Simulation summary

Within r²SCAN, the La$_{3}$CuN$_{3}$(210) surface (P4/mmm) is found to have a work function of 2.18 eV.

the BaGa$_{2}$Si$_{4}$(031) surface (Fddd) was studied in r²SCAN, where its work function equals 3.84 eV.